{"compound": "Hg1 S3 Se2 Zn4", "space_group": "No. 44", "method": "HISS+SOC", "calculated E_gap [eV]": 2.36}
{"compound": "Be1 Mg1 O4 Zn2", "space_group": "No. 121", "system": "(100) facet, 6.6 Å film", "method": "HSE06", "calculated E_gap [eV]": 1.80}
{"compound": "PtSSe", "space_group": "Cm", "method": "HSE06+D3", "calculated E_gap [eV]": 0.65}
{"compound": "Au5 Sc1 Y4", "space_group": "No. 123", "system": "(110) facet, 9.9 Å film", "method": "r²SCAN", "calculated E_gap [eV]": 0.00}
{"compound": "Ga5PSb4", "space_group": "Imm2", "system": "(100) surface, 8.5 Å film", "method": "PBEsol", "calculated E_gap [eV]": 0.68}
{"compound": "Cu4 La1 Sc1", "space_group": "No. 191", "system": "(10-10) facet, 11.0 Å film", "method": "rev-vdW-DF2", "calculated E_gap [eV]": 0.00}
{"compound": "Au1 Cu5 Sn6", "space_group": "No. 162", "method": "HISS", "calculated E_gap [eV]": 0.00}
{"compound": "L21 Rh2CuSn", "method": "HSE06", "calculated E_gap [eV]": 0.00}